Computed values

DFT-PBEsol gives Ar on Mo's site at the 1/2⟨111⟩ edge dislocation in Mo (Im-3m) (Burgers vector 1/2⟨111⟩, line along ⟨112⟩, glide plane (110), one defect per 7.7 Å of line) (remark: the same calculation in r2SCAN missed its lab check in other metals) a binding energy to the dislocation (positive if they attract) of 2.01 eV. HSE06 (partly with r2SCAN force constants) + T-matrix and Boltzmann transport predicts that Fe on Ga's site in ZnInGaO4 (R3m) (ordered model, neutral, 5 unpaired electrons, 1e20 defects/cm³) (remark: the same calculation in r2SCAN missed its lab check; leaves out scattering by the defect's spin or reorientation; the real, disordered material conducts heat much less well) has a mean phonon-defect scattering rate (0.5 THz) of 0.00081 ns⁻¹, a mean phonon-defect scattering rate (1 THz) of 0.011 ns⁻¹, a mean phonon-defect scattering rate (1.5 THz) of 0.052 ns⁻¹, a mean phonon-defect scattering rate (2 THz) of 0.17 ns⁻¹, a mean phonon-defect scattering rate (3 THz) of 1.8 ns⁻¹ and a mean phonon-defect scattering rate (4 THz) of 1.2 ns⁻¹. B2GP-PLYP-D3(BJ)//ωB97X-D3(BJ) gives the gas-phase dissociation GaH2(AsH3) → GaH2 + AsH3 (remark: not checked against measurements) a bond dissociation energy at 0 K of 0.40 eV. PBEsol on rescaled r2SCAN geometries gives an extra O atom in amorphous Ta4N5 (mean over cells, most stable site half filled in equilibrium with ideal triplet O2 gas) (remark: not checked against measurements; a most stable site has a host atom moved to another place, and a lower one may have been missed; a learned potential made the glass) a log10 of the gas pressure in bar (25 °C) of -132.4, a log10 of the gas pressure in bar (100 °C) of -103.9 and a log10 of the gas pressure in bar (400 °C) of -53.4.